Calculated properties

Within r²SCAN, diffusion of interstitial chromium in zinc-blende GaP (F-43m) (path: the lowest for long-range travel, charge +1) (remark: not checked against measurements) is found to have a diffusion barrier at -1.5% volume change under isotropic (hydrostatic) strain of 0.784 eV, a diffusion barrier at +1.5% volume change under isotropic (hydrostatic) strain of 0.693 eV, an E_m at -2% biaxial (001) in-plane strain, most favourable orientation of 0.807 eV, an E_m at +2% biaxial (001) in-plane strain, most favourable orientation of 0.667 eV, a diffusion barrier for the most favourable orientation under uniaxial [110] loading, strain -1% of 0.740 eV and a diffusion barrier for the most favourable orientation under uniaxial [110] loading, strain +1% of 0.708 eV.

Mercury on the gallium site in hexagonal GaN (charge +1, spin 1, about Cs symmetry, nucleus: Hg with 4 N at 2.12 to 2.29 Å, part of the defect, 2.28 Å from the atom with the most spin) was studied in PBEsol on HSE06 geometries, where its local spin population from Voronoi analysis equals 0.136 electrons.

The reaction O-Al(iBu)2* → O-AlH(iBu)* + Me2C=CH2 (β-hydride elimination; following O-H* + Al(iBu)3 → O-Al(iBu)2* + isobutane; the grafted Al is bonded to one O and one OH of the surface) on OH-terminated α-cristobalite SiO2(101) with 4.9 OH nm⁻² as single silanols (1.63 nm² surface cell) was studied in rev-vdW-DF2//r2SCAN+rVV10 (remark: not checked against measurements), where its reaction energy to the separated products equals 1.87 eV, its ΔE_rxn,sep at the best site found equals 1.13 eV, its E_adsorbed products − E_reactants, before desorption equals 1.09 eV and its desorption energy E_des of the gaseous product equals 0.78 eV.

Within GGA-PBEsol, the band of the antisymmetric Si-B stretch of BH2 bonded to two Si (mixed with the motion of the slab's own bonds; one mode per cell) at the reacting site after the step B2H6(g) → BH3* + BH3(g) (at the two atoms of one dimer (bare Si and bare Si)) on Si0.25Ge0.75(001) slab with 2×1 reconstruction and H passivation of the remaining surface sites (2.5 nm² supercell) (remark: the product may have lower forms) is found to have an average length of the stretching bonds of 2.212 Å.

An In atom (bonded to 5 O; 2.58 Å from the defect) at interstitial H (charge +1; as a hydroxyl; nearest metals In at 2.6 Å, In at 2.6 Å, In at 2.6 Å, In at 2.8 Å and Zn at 2.8 Å) in a-In-Zn-O (cation ratio In:Zn = 5:1) was studied in HSE06 on r2SCAN geometries (remark: such values missed their lab check, which had only other elements; a learned potential made the glass; includes a lasting rearrangement of the glass), where its nuclear quadrupole interaction constant C_Q(¹¹⁵In) equals 134 MHz.

an intact O2 molecule in the interstitial space of amorphous In–Ga–Zn oxide (In/Ga/Zn = 2/1/2) (mean over sites beside voids) was studied in HISS (remark: a learned potential made the glass; not checked against measurements, and a related check on crystals missed), where its effective electron–electron correlation energy U equals 0.10 eV.

Within RPBE//rev-vdW-DF2, atomic H adsorbed on Al-terminated θ-CuAl2(001) precovered with 21.9 H per nm² (1.46 nm² surface supercell) (remark: the same calculation in rev-vdW-DF2 missed its lab check on clean surfaces; the surface itself rearranges) is found to have a formation energy relative to H2(g) of 0.47 eV and an adsorption energy difference from the bare surface (positive if weaker) of 0.51 eV.

substitutional B_Si at the coincidence-site interface of C54-structure TiSi2(001) with bcc-Ta(110) (solute coverage of one atom per 1.18 nm², 6 surface cells matched to 15, twisted by 10.7°, Ta under 1.6% and 0.2% strain, shortest axis taken as a and longest as c) was studied in r²SCAN (remark: not checked against measurements; an idealized interface, with no sites tried inside the Ta; may depend strongly on the coverage; the conductor would break within itself first), where its energy to move a solute from a substitutional site in bulk TiSi2 to the TiSi2 fracture surface (negative if bound) equals -2.09 eV.